Calculations on the (01-14) face of ordered LiBa0.75Sr0.25P [P-3m1] with DFT-r2SCAN yield a surface energy σ of 0.67 J/m².
With r2SCAN+rVV10, we obtain for the (110) surface of La2CuN3 [Immm] a surface energy σ of 1.21 J/m².
With DFT-r2SCAN, we obtain for the (01-15) surface of TmAg3Cl6 [R-3] (remark: perhaps lowered by a distortion) a surface energy σ of 0.16 J/m².
With DFT-r2SCAN, we obtain for the (023) face of Mg12Zn7Al2 [Cmmm] a surface energy σ of 0.81 J/m².
Calculations on the (101) face of Fe3NiAl4 [P4/mmm] with DFT-r2SCAN yield a surface energy σ of 2.20 J/m².
Calculations on the (11-1) face of SnGe5 [P-1] with r2SCAN+rVV10 yield a surface energy σ of 1.18 J/m².
With DFT-r2SCAN, we obtain for the (100) face of MgRe2N4 [Pbcn] a surface energy σ of 1.58 J/m².
With DFT-r2SCAN, we obtain for the (211) face of La2ScGaO6 [P2_1/c] a surface energy σ of 1.18 J/m².
Calculations on the (001) face of TiTa2Nb2Ni14Te [I4mm] (no spin) with DFT-r2SCAN yield a surface energy σ of 0.81 J/m².
Calculations on the (40-1) surface of Lu3C2 [C2/m] with DFT-r2SCAN yield a surface energy σ of 1.33 J/m².
Calculations on the (112) face of AcTe2 [P2_1/c] with r2SCAN+rVV10 yield a surface energy σ of 0.61 J/m².
Calculations on the (11-22) surface of Sc2Zr3Si3 [P63/mcm] with DFT-r2SCAN yield a surface energy σ of 1.73 J/m².